- Zr4Te3Se (C2, No. 5): HSE06 volume per atom 22.8 Å3/atom